Calculated properties

hydroxylated (101) surface of α-cristobalite SiO₂, 4.9 OH nm⁻², all single silanols, reaction O-Mn(C5H5)* + HCOOH → O-Mn(O2CH)* + CpH (co-reactant's ligand exchange; following O-H* + MnCp2 → O-Mn(C5H5)* + CpH; the grafted Mn is bonded to one O and one OH of the surface), 1.63 nm² supercell / HSE06-D3(BJ)//r2SCAN+rVV10 (remark: not checked against measurements; the reference surface isn't in its lowest form; the reference surface relaxed to a lower form; the surface rearranged as it relaxed) / adsorption energy before reaction (negative if bound): -0.97 eV / reaction energy (from the separated reactants to the separated products): -0.45 eV / reaction energy (from the separated reactants to the separated products, at the best site found): -0.57 eV / reaction energy (from the separated reactants to the adsorbed products, before desorption): -1.10 eV / desorption energy of the gaseous product: 0.65 eV